Formula; Space group; Method; Result
tetragonal AlSrGe3; I4mm, tetragonal; r2SCAN; "ε2 at 0.5 eV excluding the intraband (Drude) term 78; ε2 at 0.75 eV excluding the intraband (Drude) term 32; ε2 at 1 eV excluding the intraband (Drude) term 13; ε2 at 1.25 eV excluding the intraband (Drude) term 9.3; ε2 at 1.5 eV excluding the intraband (Drude) term 8.4; ε2 at 2 eV excluding the intraband (Drude) term 14"
trigonal VInRbCl6; P-31c, trigonal; r2SCAN+U+rVV10; ab-plane hole mass 37 m_e
cubic WCdRa2O6; Fm-3m, cubic; r2SCAN; mean atomic volume 15 Å³ per atom
rhombohedral Au4MgSc2La; R-3m, rhombohedral; r2SCAN; maximum ρλ over the transport axes 21.9 ×10⁻¹⁶ Ω m²